formula; system; theory; remark; net spin on the atom (in its Voronoi cell) [electrons]
diamond cubic elemental silicon; silver–hydrogen defect pair (Ag_Si–Hᵢ), charge -1, spin 1/2, about Cs symmetry, nucleus: Si with 4 Si at 2.35 to 2.36 Å, 3.8 Å from the atom with the most spin, mean of 2 alike, the lower in axial coupling's size of 2 such; r2SCAN on HSE06 geometries; not fully relaxed; 0.016